{"compound": "rhombohedral Zn2Sc3Y3N2", "space_group": "#166", "method": "GGA-PBEsol", "formation energy per atom [eV atom⁻¹]": -0.92}